Computed values

| crystal | case | functional | remark | smallest-magnitude principal value of the ²⁷Al hyperfine tensor [MHz] | intermediate-magnitude principal value of the ²⁷Al hyperfine tensor [MHz] | largest-magnitude principal component of A(²⁷Al) [MHz] |
|---|---|---|---|---|---|---|
| AlN (aluminum nitride) | Ge–vacancy complex (Ge_{Al}–V_{N}), charge -3, spin 1/2, about Cs symmetry, nucleus: Al with 3 N at 1.91 to 1.92 Å and 1 Ge at 2.37 Å, 2.37 Å from the atom with the most spin | HSE06 hybrid DFT | the isotropic part lacks core polarization | -19.8 | -23.4 | -24.2 |
| corundum (alumina) | Zn–Zn complex (Zn_{Al}–Zn_{Al}), charge 0, spin 1, about Ci symmetry, nucleus: Al with 6 O at 1.84 to 2.00 Å, 1.85 Å from the atom with the most spin, mean of 2 alike | HSE06 hybrid DFT | HSE06, which gave the structure, may spread the hole too far; the isotropic part lacks core polarization | -9.04 | -10.7 | -11.0 |
| hafnon (hafnium silicate) | Al–B complex (Al_{Si}–B_{Si}), charge -1, spin 1/2, about Cs symmetry, nucleus: Al with 4 O at 1.72 to 1.73 Å, part of the defect, 3.2 Å from the atom with the most spin | HSE06 hybrid DFT | the isotropic part lacks core polarization | -0.37 | -1.71 | -1.89 |